Task: estimate the r²SCAN result for Ga3AlN3Sb (space group Pmm2).
Answer: calculated density 5.248 g cm⁻³, mean nearest-neighbour distance 2.023 angstrom, a-axis length 3.122 angstrom, lattice parameter b 3.179 angstrom, c 12.75 angstrom and average of the 4 shortest interatomic distances from the N site 1.939 angstrom

Task: estimate the GGA-PBEsol result for Ba2RuSnO6 (space group P4/mmm).
Answer: calculated density 7.309 g cm⁻³, mean nearest-neighbour distance 2.183 angstrom, a-axis length 4.031 angstrom, c 8.254 angstrom and average of the 4 shortest interatomic distances from the Ru site 2.016 angstrom

Task: estimate the GGA-PBEsol result for La2MgO4 (space group I4/mmm).
Answer: calculated density 6.048 g cm⁻³, mean nearest-neighbour distance 2.231 angstrom, a-axis length 4.053 angstrom, c 12.23 angstrom and average of the 4 shortest interatomic distances from the Mg site 2.027 angstrom

Task: estimate the PBE+D3(BJ) result for CdPb3O4 (space group P4mm).
Answer: calculated density 8.703 g cm⁻³, mean nearest-neighbour distance 2.309 angstrom, a-axis length 4.166 angstrom, c 8.773 angstrom and average of the 4 shortest interatomic distances from the Pb site 2.371 angstrom

Q: What does GGA-PBEsol give for Sr2ZrSnO6 (space group P4/mmm)?
A: The calculated density is 5.811 g cm⁻³, the mean nearest-neighbour distance is 2.205 angstrom, the a-axis length is 4.108 angstrom, the c is 8.148 angstrom and the average of the 12 shortest interatomic distances from the Sr site is 2.897 angstrom.

Task: estimate the r²SCAN result for RbNbN2 (space group R-3m).
Answer: calculated density 5.860 g cm⁻³, mean nearest-neighbour distance 2.324 angstrom, a-axis length 3.187 angstrom, c 19.94 angstrom and average of the 6 shortest interatomic distances from the Rb site 2.910 angstrom

Q: What does GGA-PBE give for RuCoAg2 (space group Fm-3m)?
A: The calculated density is 10.10 g cm⁻³, the mean nearest-neighbour distance is 2.717 angstrom, the a-axis length is 6.274 angstrom and the average of the 8 shortest interatomic distances from the Ag site is 2.717 angstrom.

Task: estimate the r²SCAN result for SnWS3Se (space group Ima2).
Answer: calculated density 5.495 g cm⁻³, mean nearest-neighbour distance 2.443 angstrom, a-axis length 7.845 angstrom, lattice parameter b 10.79 angstrom, c 6.822 angstrom and average of the 6 shortest interatomic distances from the W site 2.440 angstrom